DFT results

At the GAM level, Ca₃SiO (space group Imma) (-4.5% isotropic strain within the (010) plane) shows a strain energy of 41.95 meV/atom and a half-trace of the in-plane stress tensor (compression negative) of -7.522 GPa.

At the MACE-MPA-0 (machine-learned potential) level, Ba6Sr5CaMg4 (space group C2/m) (-1% biaxial strain in the (010) plane) shows a strain energy of 0.656 meV/atom and a half-trace of the in-plane stress tensor (compression negative) of -0.221 GPa.

According to GAM, In₃Al₂N₂P₃ (space group R3m) (-2% isotropic strain within the (0001) plane) has a strain energy of 9.407 meV/atom and a half-trace of the in-plane stress tensor (compression negative) of -3.841 GPa.

According to PET-MAD-S 1.6 (machine-learned potential), LuScMn4C4 (space group F222) (+3.6% biaxial strain in the (001) plane) has a strain energy of 27.37 meV/atom and a half-trace of the in-plane stress tensor (compression negative) of 11.44 GPa.

According to DFT (r2SCAN), Mg₂Si (space group Fm3̄m) (+1.6% axial strain in the [111] direction) has a strain energy of 1.933 meV/atom and a stress along the uniaxial loading direction (positive for tension) of 1.813 GPa.

According to SevenNet-l3i5 (machine-learned potential), rutile VO₂ (-1.2% axial strain in the [110] direction) (remark: doubtful: it relaxed to a cell whose proportions differ from the given one's by over 8%) has a strain energy of 1.736 meV/atom and a stress along the uniaxial loading direction (positive for tension) of -4.559 GPa.

According to optB88-vdW, simple cubic Si (+1.5% isotropic strain within the (001) plane) (remark: doubtful: the k-mesh, or the interpolation on it, may be too coarse) has a strain energy of 5.406 meV/atom and a half-trace of the in-plane stress tensor (compression negative) of 2.973 GPa.

At the HISS level, CaCuO₂ (space group Cmmm) (+1.5% isotropic strain within the (010) plane) shows a strain energy of 4.946 meV/atom and a half-trace of the in-plane stress tensor (compression negative) of 4.447 GPa.

At the PBEsol+SOC level, UBi₂O₆ (space group P3̄m1) (+1% isotropic strain within the (0001) plane) shows a strain energy of 2.072 meV/atom and a half-trace of the in-plane stress tensor (compression negative) of 2.364 GPa.

According to PET-OMat-S (machine-learned potential), HfTi₂VO₈ (space group C222) (-0.8% isotropic strain within the (100) plane) has a strain energy of 0.898 meV/atom and a half-trace of the in-plane stress tensor (compression negative) of -1.549 GPa.

At the DFT (r2SCAN) level, B35 FeGe (+0.8% axial strain in the [112̄0] direction) (remark: doubtful) shows a strain energy of 0.600 meV/atom and a stress along the uniaxial loading direction (positive for tension) of 1.649 GPa.

At the DFT (LDA) level, ordered SrTe₀.₇₅S₀.₂₅ (space group Pm3̄m) (+1% axial strain in the [001] direction) shows a strain energy of 0.819 meV/atom and a stress along the uniaxial loading direction (positive for tension) of 0.953 GPa.